Ni substituting for Al in Pt3Al [I4/mcm] (12.5% Ni) was studied in r2SCAN (remark: doubtful: the cells may be in different spin or electronic states, so their differences needn't come from the stated change), where its ⟨d_NN⟩ (dopant site, 12-fold coordination) equals 2.744 angstrom and its relative change in volume per atom equals -0.661 %.

Bi substituting for Ag in alpha′-Ag3In [Pm-3m] (1 in 24) was studied in r2SCAN, where its ⟨d_NN⟩ (dopant site, 12-fold coordination) equals 3.099 angstrom and its relative change in volume per atom equals 3.098 %.

Gd substituting for Ba in cubic BaSnO3 [Pm-3m] (25% Gd) was studied in PBEsol (remark: doubtful: the result may have an error that comes from the set-up or the analysis), where its ⟨d_NN⟩ (dopant site, 12-fold coordination) equals 2.774 angstrom.